Simulation summary

BaCoF5 (P212121), (110) surface, ending in half a plane of F over F, F, 2 F and BaCoF2, from the bulk band edges / r²SCAN+U / electron affinity χ 5.98 eV